Computed values

KCaAl$_2$F$_9$ (C222$_1$, No. 20), (0 1 0) surface plane by r2SCAN meta-GGA -> γ$_{surf}$ 1.70 J/m²
AgAuF$_4$(101)/CuInS$_2$(101) interface, fit 2 by r2SCAN+rVV10 with HSE06 band edges -> valence band offset of the film with respect to the substrate -1.05 eV, conduction band offset of the film with respect to the substrate 0.0586 eV
tetragonal GeO$_2$(110)/AlSb(110) interface by r2SCAN+rVV10 -> ideal work of separation 1.52 J/m², minimum interfacial distance 1.83 Å, interface dipole 0.999 eV
hexagonal MoS$_2$(0001)/BiOBr(001) interface by r2SCAN+rVV10 -> ideal work of separation 0.255 J/m², minimum interfacial distance 3.57 Å, interface dipole -0.0315 eV